| compound | case | functional | remark | C 1s BE shift relative to the free Hhfac molecule (C bonded to 3 F and C), 2-atom average [eV] |
|---|---|---|---|---|
| clean (100)-oriented MgO surface | C atom (in C5HF6O2; bonded to 3 F and C; one of 2 alike) of reacted hexafluoroacetylacetone (enol) (split into C5HF6O2 (on Mg) and H (on O)), surface concentration Γ = 0.71 nm⁻² | HSE06 ΔSCF on r2SCAN+rVV10 geometries | not checked against measurements; other products may be lower; less sure, as electrons probably drifted into a level that the hole pulls down | -1.75 |